When Sn_Ti in MnTiVSe4 (P1) (substitution level 1/4) is calculated with HSE06 hybrid DFT, the computed widest gap near the Fermi level is 0.947 eV, the computed gap between filled and empty levels is 0.947 eV, the net spin moment of the cell is 0.000 μB and the largest spin moment on one atom is 4.548 μB.

When the (100) surface of Ag5Cu2 (C2/m) (t_film = 14.2 Å) is calculated with DFT-LDA (remark: doubtful: it includes the strain energy of another functional's geometry), the surface energy is 1.71 J/m².

We ran DFT (PBEsol) on Ca_Zr (15-fold site) in Mn5Si3-type Zr5Si3 (P63/mcm) (substitution level 1/20) and found that its substitution energy is 1.35 eV.

When the (100) surface of FeCo2Pt (I-4m2) (7.2 Å film) is calculated with BEEF-vdW, the density of states within about 0.2 eV of the Fermi level is 1.067 states/eV per atom, the spin polarisation near the Fermi level is -66.60 % and the largest spin moment on one atom is 3.010 μB.

When Sb_S (site 2 of 3) in a sheet of Sn2S3Te (substitution level 1/18) is calculated with HSE06 hybrid DFT (remark: doubtful: it includes the strain energy of another functional's geometry), the substitution energy is 1.72 eV.

When P_N (site 2 of 6) in Nb5V2CN6 (P3m1) (x_P = 5.56%) is calculated with PBEsol+DMFT, the largest lasting moment of a d shell in the paramagnet is 0.096 μB and the largest instantaneous moment of a d shell is 1.721 μB.

We ran PET-OMat-S (machine-learned potential) on Rh2ZnSn4 (R-3m) (remark: without LO-TO splitting) and found that its top optical phonon is 212 cm⁻¹.

We ran r2SCAN+D3(BJ)-ATM+SOC on a neutral H interstitial in TaMoS4 (R3m) (24-atom cell, from the pure elements) and found that its defect formation energy is -0.49 eV.

When the (101) surface of HfTi2Zn3 (P4/mmm) (12.0 Å film) is calculated with HSE12 (remark: doubtful), the work function is 3.77 eV.

We ran MS-B86bl on Nb_Cr in Cr3Ir (Pm-3n) (substitution level 1/24) and found that its density of states within about 0.4 eV of the Fermi level is 1.324 states/eV per atom.

We ran HISS on the (001) surface of iron(II) niobate (FeNb2O6) (C2/m) (t_film = 11.9 Å) and found that its electron affinity is 1.87 eV.

We ran r2SCAN meta-GGA on ZrW6B7 (P-1) (close pair) (remark: doubtful) and found that its interaction energy of the pair (negative for attraction) is 0.087 eV.

We ran HSE06 hybrid DFT on the (110) surface of Hf2Zr2TiN5 (I4mm) (t_film = 6.7 Å) and found that its work function is 2.11 eV.

When Pb_Ga (site 1 of 2) in In3GaAs4 (Cm) (substitution level 1/6) is calculated with DFT (PBEsol), the substitution energy is 1.00 eV.

When neutral v_Ag (site 4 of 7) in Ag14GaSn (Amm2) (32-atom supercell) is calculated with r2SCAN meta-GGA, the density of states within about 0.4 eV of the Fermi level is 0.281 states/eV per atom.

When a neutral B interstitial in Ca2Cu3ZnGe4 (P-4m2) (30-atom cell) is calculated with HSEsol, the density of states within about 0.4 eV of the Fermi level is 0.269 states/eV per atom.